Simulation summary

Q: What does r2SCAN meta-GGA give for orthorhombic CaZrO₃ in Pnma?
A: The electron-phonon coupling λ with 0.05 electrons per atom in r2SCAN is 0.41, the logarithmic mean energy of the phonons that couple with 0.05 electrons per atom in r2SCAN is 26.4 meV, the superconducting temperature by anisotropic theory with 0.05 electrons per atom in r2SCAN is 1.4 K and the superconducting temperature with 0.05 electrons per atom in r2SCAN is 1.2 K.

Task: estimate the r2SCAN meta-GGA result for Bi₂Sn₃Te₆ in R-3m.
Answer: electron-phonon coupling λ with 0.05 electrons per atom in r2SCAN 0.68, logarithmic mean energy of the phonons that couple with 0.05 electrons per atom in r2SCAN 5.2 meV, superconducting temperature by anisotropic theory with 0.05 electrons per atom in r2SCAN 2.3 K and superconducting temperature with 0.05 electrons per atom in r2SCAN 1.9 K

Task: estimate the r2SCAN meta-GGA result for spinel ZnGa₂O₄ in Fd-3m.
Answer: electron-phonon coupling λ with 0.05 electrons per atom in r2SCAN 0.174, logarithmic mean energy of the phonons that couple with 0.05 electrons per atom in r2SCAN 49.0 meV, superconducting temperature by anisotropic theory with 0.05 electrons per atom in r2SCAN 0.0 K and superconducting temperature with 0.05 electrons per atom in r2SCAN 0.0 K